First-principles data

With r2SCAN+rVV10, we obtain for MoCl5 adsorbed on a full inhibitor layer of butylamine (bound by BuNH2 → C4H11N*; 1.7 per nm²), less one molecule per cell, on a-Si₃N₄ surface bearing 4.3 NH₂ groups and 4.3 NH groups per nm² (1.16 nm² surface unit cell) (remark: not checked against measurements; a better pose may have been missed; one patch of a glass that a learned potential made; the slab has a lower form) a molecular adsorption energy (negative if bound) of -1.91 eV.
Calculations on H2O adsorbed on a full inhibitor layer of HCOOH (bound by HCOOH + OH* → CHO2* + H2O; 4.1 per nm²) on amorphous SiO2 with 4.1 OH per nm² (1.45 nm² cell) with r2SCAN+rVV10 (remark: this method missed its lab check on layers' densities and losses; one patch of a glass that a learned potential made; the reference surface relaxed to a lower form; the slab has a lower form) yield a molecular adsorption energy (negative if bound) of -0.55 eV.